Calculated properties

hexagonal BaHfTe2 (P6_3/mmc) by DFT (r2SCAN) → density 7.62 g/cm³, energy above competing phases 333 meV/atom, cohesive energy 4.37 eV/atom, states at Fermi level 0.16 per eV per atom
triclinic TiTaO3 (P1) by r2SCAN+U → energy of formation -2.89 eV per atom
orthorhombic CuFeO(AsO4) (Pnma) by r2SCAN+U → largest atomic moment 3.84 μB, magnetisation 0.49 T, lead of parallel spins over the best other order -55 meV per magnetic atom
Li2CrNbV2O8 (C2/c) by DFT (r2SCAN) (remark: the magnetic order is undecided) → largest atomic moment 2.36 μB, magnetisation 0.00 T, lead of parallel spins over the best other order -39 meV per magnetic atom
tetragonal CuCdO2 (I4/mcm) by r2SCAN+U → energy of formation -0.98 eV per atom
trigonal YbSiBr6 (P-3) by r2SCAN+rVV10 → volume 35.7 Å³ per atom
rhombohedral BaSnRuO5 (R-3m) by DFT (r2SCAN) (remark: the magnetic order is undecided) → net moment 0.00 μB per atom
Cs6GaBi3 (P21/m) by r2SCAN+rVV10 → bulk modulus 13 GPa
MgBeB4C4 (Cm), (010) surface by r2SCAN+rVV10 → surface energy 2.52 J/m²
CdAl2GeAs4 (I-42m), light: sun, lifetime: 1, gap: HSE06, bands: semilocal by HSE06, with r2SCAN's spin-orbit correction → computed band gap in the cell 1.67 eV
BeInAl2SiN5 (P1), (100) surface by DFT (r2SCAN) (remark: may be polar) → surface energy 1.91 J/m²
monoclinic U4Co4GaAl (P2/m) by DFT (r2SCAN) → swelling on filling with H 7.3 %, mean binding energy of H in the voids 0.09 eV, H atoms taken up per formula unit 2, energy above rivals once filled with H 79 meV per atom, volume that each H atom adds 5.7 Å³